* aqueous [Cr(C2O4)(OH)(H2O)3], octahedral, quartet, ligand bound by 2 carboxyl O; ligand, in any protonation state: oxalate: B3LYP-D4/C-PCM with 12 explicit outer waters mean bond length from Cr to the ligand's carboxyl O 1.989 Å, mean bond length from Cr to hydroxide 1.922 Å, mean bond length from Cr to water 2.023 Å, number of hydrogen bonds donated to the outer waters 7, number of hydrogen bonds accepted from the outer waters 6